{"compound": "Pd adatom on a freestanding 1T-phase SnSe2 monolayer", "method": "r2SCAN+rVV10", "remark": "the adatom has sunk in, nearly as a split interstitial; not checked against measurements", "binding energy of the free neutral atom to the sheet (positive if bound) [eV]": 3.93}
{"compound": "atomic tungsten adsorbed on suspended monolayer 2H-WS2 subjected to 4% equibiaxial tension", "method": "r2SCAN+rVV10", "remark": "the adatom has sunk in, nearly as a split interstitial; the same atoms are lower as another defect; not checked against measurements", "binding energy of the free neutral atom to the sheet (positive if bound) [eV]": 2.99}
{"compound": "interstitial B inside the layer in free-standing monolayer InSe", "method": "r2SCAN+rVV10", "remark": "the same atoms are lower as another defect; not checked against measurements", "binding energy of the free neutral atom to the sheet (positive if bound) [eV]": 2.50}
{"compound": "an adatom of Al on the Se face on free-standing monolayer WSSe (Janus 2H)", "method": "r2SCAN+rVV10", "remark": "not checked against measurements", "binding energy of the free neutral atom to the sheet (positive if bound) [eV]": 0.93}
{"compound": "interstitial ruthenium within the layer of free-standing single-layer 2H-MoS2", "method": "HSE", "remark": "the same atoms are lower as another defect; not checked against measurements", "binding energy of the free neutral atom to the sheet (positive if bound) [eV]": 0.57}